* Cd$_{5}$Mg$_{3}$S$_{7}$Te in Cm, monoclinic: r²SCAN mean electron effective mass 0.21 electron masses